{"formula": "bixbyite In2O3", "sg": "Ia-3", "case": "As on O's site, charge +2, spin 1/2, about C1 symmetry, nucleus: In with 4 O at 2.06 to 2.17 Å and 1 As at 2.43 Å, 2.43 Å from the atom with the most spin", "xc": "HSE", "remark": "this charge is never the stable one", "indium-115 quadrupole coupling constant eQV_zz/h [MHz]": -182, "electric field gradient asymmetry parameter": 0.21, "atomic spin population (Voronoi partitioning) [electrons]": 0.004, "PAW-sphere s spin population of the atom [electrons]": -0.004, "p-projected spin magnetization within the atom's PAW sphere [electrons]": -0.002, "atomic d spin population ρ_d (PAW sphere) [electrons]": 0.003}